crystal & symmetry & case & theory & highest spin moment of any atom [μ_B] \\
\hline
Zn$_7$CuO$_8$ & P4/mmm, no. 123 & ε$_{biax}$ = -1% in the (110) plane & DFT-HSE06 & 0.783 \\